crystal  space group  method  remark  result
gold(I) fluoride (AuF)  Pnma, No. 62  r2SCAN+rVV10  -  shear modulus 20.5 GPa; Young's modulus 54.1 GPa; Poisson ratio 0.32; density 12.3 g/cm³; hydrostatic bulk modulus 30.7 GPa; universal anisotropy index 7.4
ZnSn  P6$_{3}$/mmc, No. 194  r2SCAN  -  calculated band gap 0.0 eV
LaMn$_{2}$Al$_{10}$  Cmcm, No. 63  r2SCAN  -  log moment slope with log volume 1.79; hydrostatic bulk modulus 85.5 GPa
Sr$_{2}$ZrVO$_{6}$  Pnma, No. 62  r2SCAN+U  -  mean Bader charge (Sr) 1.63 e; mean Bader charge (Zr) 2.60 e; mean Bader charge (V) 2.25 e; mean Bader charge (O) -1.35 e
MnIrSi  Pnma  r2SCAN  -  states at the Fermi level per eV per atom of its element (Mn 3d) 0.056; states at the Fermi level per eV per atom of its element (Ir 5d) 0.042; states at the Fermi level per eV per atom of its element (Si 3p) 0.031
MgZrRhGa  F-43m  r2SCAN  -  permittivity at 633 nm (ε1) 2.0; permittivity at 633 nm (ε2) 16
Ag$_{2}$CdSiO$_{4}$  I$\bar{4}$, No. 82  r2SCAN  -  gap slope with pressure 1.9 meV/GPa; calculated gap slope with log volume -0.18 eV; calculated least direct gap slope with log volume -1.04 eV; hydrostatic bulk modulus 99.2 GPa
Ca$_{3}$Ir(CN)$_{3}$  P6$_{3}$/m, No. 176  r2SCAN  -  calculated least direct gap 1.31 eV; calculated band gap with spin-orbit coupling 0.95 eV
C4H11Br2N  Pnma  r2SCAN+rVV10  -  mean electron effective mass 2.50 electron masses
Ni$_{9}$SnSb$_{2}$  P4/mmm, No. 123  r2SCAN  -  formation energy -0.1 eV per atom
La$_{6}$Ru$_{2}$IrAu  R3, No. 146  r2SCAN  -  interband ε2 (3 eV) 13; interband ε2 (5 eV) 6.6
RbPbSmBr$_{6}$  P$\bar{3}$1c, No. 163  HSE06  4f levels left out  calculated band gap 5.0 eV
VCrAlC  P-6m2  r2SCAN  -  elastic constant (C11) 348 GPa; elastic constant (C12) 63.9 GPa; elastic constant (C13) 90.2 GPa; elastic constant (C33) 340 GPa; elastic constant (C44) 142 GPa
C$_{16}$H$_{13}$ClO$_{3}$S  P$\bar{1}$, No. 2  r2SCAN+rVV10 shifted to the HSE06 gap  -  onset of direct absorption at 1 per μm 3.99 eV; calculated onset above band gap 0.04 eV; onset of direct absorption at 10 per μm 4.21 eV; direct absorption at 589 nm 0.00 per μm; efficiency of an ideal solar cell 0.5 μm thick by direct absorption 0.0 %
BaYZn$_{2}$Ge$_{2}$  P6$_{3}$/mmc, No. 194  r2SCAN  -  interband ε2 (0.5 eV) 12; interband ε2 (0.75 eV) 2.4; interband ε2 (1 eV) 3.5; interband ε2 (1.25 eV) 10; interband ε2 (1.5 eV) 27; interband ε2 (2 eV) 17
K$_{3}$AgCu$_{2}$F$_{9}$  P$\bar{1}$, No. 2  r2SCAN+U  -  mean Bader charge (K) 0.90 e; mean Bader charge (Ag) 1.20 e; mean Bader charge (Cu) 1.46 e; mean Bader charge (F) -0.76 e